DFT results

When H2O2-mediated cleavage of the Nb–N bond in aqueous solution (O–O bond preserved, oxidised niobium nitride surface modelled as a NbO(OH)2-NHNbO(OH)2 cluster) (pathway with the entering group first bound to the metal, at 1 M etchant with 3 more explicit waters) is calculated with LC-ωPBE-D3(BJ)/SMD//B3LYP-D4 (remark: this method missed its lab check; the change with temperature is unreliable; the metal has fewer neighbors than in many solids, so may react far more easily than its film; the metal may hold too few waters; ωB97M-V's barriers on metals are below measured ones; forms with a further bridge, which can be much lower, were left out), the log10 of the pseudo-first-order Eyring rate constant per bond in s⁻¹ at 80 °C and 1 mol/L etchant is 11.4.